Simulation summary

r2SCAN meta-GGA run on Cu [#225], in shear on (111) along [1-10], other stresses relaxed finished: Cauchy shear stress at 1.4% shear strain = 0.52 GPa, Cauchy shear stress at 3.5% shear strain = 1.26 GPa, Cauchy shear stress at 7% shear strain = 2.24 GPa, Cauchy shear stress at 10.5% shear strain = 2.76 GPa, Cauchy shear stress at 12.2% shear strain = 2.82 GPa, Cauchy shear stress at 14% shear strain = 2.77 GPa